1. Ti2Fe3Si4 (Cmce): r2SCAN saturation magnetization 0.40 T, spin polarization of the density of states at the Fermi level -18 %
2. EuLaO<sub>7</sub>Zr<sub>2</sub> (Imma): HSE06 calculated E<sub>g</sub> (direct) 3.02 eV
3. GeKPrSe<sub>4</sub> (P2<sub>1</sub>): r²SCAN+rVV10 unsigned quadrupole coupling constant (QCC) of Ge 10.8 MHz, highest pure quadrupole resonance frequency of germanium 1.73 MHz
4. Co<sub>3</sub>Ir<sub>3</sub>Mo<sub>2</sub> (P-6m2): r2SCAN density of states at the Fermi level with spin-orbit coupling 0.43 per eV per atom